Calculated properties

At the LAK on r2SCAN geometries level, a Zn atom (neighbours O at 1.88, 1.88 and 1.89 Å; nearest metal Zn at 3.07 Å; 2.21 Å from the defect) at an O vacancy (charge +2; the missing O was bonded to 2 In and 2 Zn; nearest metals Zn at 2.2 Å, In at 2.3 Å, In at 2.4 Å, Zn at 2.5 Å and Zn at 3.4 Å) in amorphous InGaZnO4 (remark: such values missed their lab check; a learned potential made the glass) shows an electric quadrupole interaction constant C_Q(⁶⁷Zn) of 59.3 MHz and an EFG asymmetry parameter η of 0.18.

According to rev-vdW-DF2, the reaction Cu(cod)* + O* → Cu(cyclo[CH2CH2CHCHCH2CHCHCH])* + OH* on Cu(111) (cod: 1,5-cyclooctadiene) has a TS C···H distance (bond cleavage) of 1.44 Å, a length of the forming H-O bond in the transition state of 1.19 Å, an absolute value of the transition-state imaginary frequency, frozen slab of 1273 cm^-1, a q_Bader(ads) at the TS of -0.50 e and a ZPE(TS) − ZPE(reactant state) of -0.18 eV.

At the optB88-vdW//rev-vdW-DF2 level, the reaction Rh(acac)3(g) + 9 O2(g) → Rh(s) + 9 CO2(g) + 6 CO(g) + 21/2 H2(g) (acac: acetylacetonate) (remark: this method missed its lab check, putting depositions too far uphill) shows an electronic contribution to the reaction energy of -26.42 eV, a Gibbs free energy of reaction at 200 °C and 1 bar partial pressure of each gas of -38.53 eV, a Gibbs free energy of reaction at 300 °C and 1 bar partial pressure of each gas of -40.58 eV and a Gibbs free energy of reaction at 400 °C and 1 bar partial pressure of each gas of -42.66 eV.

At the harmonic transition-state theory on RPBE//rev-vdW-DF2 level, the reaction AlH(acac)* → Al(acac)* + H* on Al/Ir-terminated IrAl(110) (acac: acetylacetonate) shows a log10 of the reverse rate constant in s⁻¹ at 300 °C, per site at unit coverages of 11.0.

According to RPBE on rescaled r2SCAN geometries, a C interstitial defect in iridium monosilicide (space group No. 62) (energetically preferred site, surrounded by 3 Ir and 2 Si, C chemical potential from diamond) (remark: not checked against measurements) has a dissolution energy neglecting zero-point vibrations of 2.35 eV.

At the r2SCAN+rVV10 level, tricarbonyl(2,3-dimethylbutadiene)ruthenium adsorbed on a full inhibitor layer of acetylacetone (enol) (bound by Hacac → C5H7O2* + ½ H2; 3.4 per nm²) on TiN (100), bare (in-plane cell area 1.78 nm²) (remark: not checked against measurements; its electronic state is in doubt) shows an energy of molecular adsorption, with negative values meaning bound of -0.51 eV.

According to ωB97X-D3(BJ), gaseous Ni(CO)(PMe3) (name: carbonyl(trimethylphosphine)nickel) has a ZPVE of 3.345 eV.

At the r2SCAN on HSE06 geometries level, C on Si's site next to interstitial Co in diamond cubic Si (space group Fd-3m) (charge 0, spin 1/2, about C2v symmetry, nucleus: C with 4 Si at 1.97 to 1.99 Å, part of the defect, 3.12 Å from the atom with the most spin) (remark: in a test radical the isotropic part was over 25% off the all-electron value) shows an isotropic ¹³C hyperfine coupling constant of -48.3 MHz and a ¹³C anisotropic hyperfine parameter b (A∥ = a + 2b) of 0.46 MHz.

At the transition-state theory on rev-vdW-DF2//r2SCAN+rVV10 level, the etch step (*Ge)2(*GeH)SiF + HF(g) → (*Ge)(*GeH)SiF2 + *GeH (HF breaking the Si-Ge back bond) on (100) surface of Si0.5Ge0.5 in the 2×1 reconstruction with one H at each end of every dimer (site: Si, initial bonds: F 1.61 Å, Ge 2.38 Å, Ge 2.39 Å, Ge 2.45 Å, bond broken: 2.39 Å, cell area: 1.22 nm²) (remark: r2SCAN+rVV10 missed its lab check on barriers; one random arrangement of the alloy) shows a log10 of the elementary-step rate per free surface site in s⁻¹ from the gas at p = 1 Torr and T = 25 °C of -14.1, a log10 of the elementary-step rate per free surface site in s⁻¹ from the gas at p = 1 Torr and T = 250 °C of -6.7, a log10 of the elementary-step rate per free surface site in s⁻¹ from the gas at p = 1 Torr and T = 600 °C of -2.7, a base-10 logarithm of the first-order rate constant in s⁻¹ for reaction of the adsorbed reactant at 25 °C of -9.9, a base-10 logarithm of the first-order rate constant in s⁻¹ for reaction of the adsorbed reactant at 250 °C of -0.4 and a base-10 logarithm of the first-order rate constant in s⁻¹ for reaction of the adsorbed reactant at 600 °C of 4.6.

According to LAK on r2SCAN geometries, a Ga atom (neighbours O at 1.77, 1.87, 1.90 and 1.97 Å; nearest metal Ga at 2.65 Å; 4.18 Å from the defect) at an O vacancy (charge +1; the missing O was bonded to 2 In and 2 Ga; nearest metals Ga at 1.8 Å, In at 2.1 Å, In at 2.2 Å, Ga at 2.5 Å and Ga at 3.8 Å) in amorphous oxide of In and Ga in the atomic ratio 1:2 (remark: not checked against measurements; a learned potential made the glass; the isotropic part lacks core polarization; this form is never the stable one in HSE06) has an A_iso(⁶⁹Ga) of 46.8 MHz, a ⁶⁹Ga principal HFCC (smallest in magnitude) of 44.3 MHz, a ⁶⁹Ga HFC tensor principal value of intermediate magnitude of 44.4 MHz and a principal value of A(⁶⁹Ga) with the largest magnitude of 51.7 MHz.

According to HSE06 on r2SCAN geometries, an O atom (bonded to 2 In and 2 Zn at 1.97 to 2.19 Å) in amorphous oxide of In and Zn in the atomic ratio 1:1 (quenched structure 1, no defects) (remark: such values missed their lab check; a learned potential made the glass) has a C_Q (e²qQ/h) of ¹⁷O of -1.18 MHz.

At the r2SCAN+rVV10 level, the reaction H* + H* → H2(g) (recombinative desorption) at neighbouring atoms of two dimers in one row (Ge-H and Ge-H) on H-covered Ge(001) with 2×1 reconstruction, in which the first atom is dimerized with one P atom (no H on P, 2.56 nm² surface cell) (remark: this method missed its lab check on barriers) shows a barrier height of 1.64 eV and an Ea,rev (from adsorbed products) of 0.20 eV.

According to HSE06 on r2SCAN geometries, an O vacancy (charge +1; the missing O was bonded to 3 Ga; nearest metals Ga at 1.7 Å, Ga at 2.7 Å, Ga at 2.7 Å, Ga at 3.2 Å and Ga at 3.3 Å) in amorphous oxide of In and Ga in the atomic ratio 1:5 (remark: not checked against measurements; a learned potential made the glass; this form is never the stable one in HSE06) has a root-mean-square width of the entire electron spin resonance spectrum arising from indium, gallium and hydrogen hyperfine interactions of 167.8 mT, an overall ESR hyperfine broadening from In, Ga and H nuclei (standard deviation σ, single dominant nucleus excluded) of 22.8 mT and an effective fraction of the ~180-atom cell over which the spin is delocalised (participation ratio) of 0.018.

According to HSE, oxygen vacancy with incorporated nitrogen near the interface between amorphous HfO2 and the amorphous InGa3Zn2O8 beneath it (2.5 Å deep in a-InGa3Zn2O8, measured from interface 1) (remark: one site in one model) has a net spin moment, q = +1 of 0.00 μB, a shortest bond distance from the N atom, to a neighbouring O, charge state +1 of 1.479 Å and a partial charge of the nitrogen atom from intrinsic atomic orbitals, charge state +1 of -0.65 e.

At the optB88-vdW//rev-vdW-DF2 level, C2H5 on the mixed aluminum/nickel-terminated NiAl (110) surface (remark: the same calculation in rev-vdW-DF2 missed its lab check) shows a formation energy (reference species: CH4(g), H2(g)) of 1.41 eV.

At the r2SCAN+rVV10 level, zinc blende GaN doped with 16.7% Lu on the cation sites (zero stress, one Ga40Lu8N48 special quasirandom structure (SQS)) shows an effective CN of Ga of 4.0, an average first-shell bond length of Ga of 1.958 Å, an effective CN of Lu of 4.0, an average first-shell bond length of Lu of 2.149 Å, an effective CN of N of 3.9 and an average first-shell bond length of N of 1.977 Å.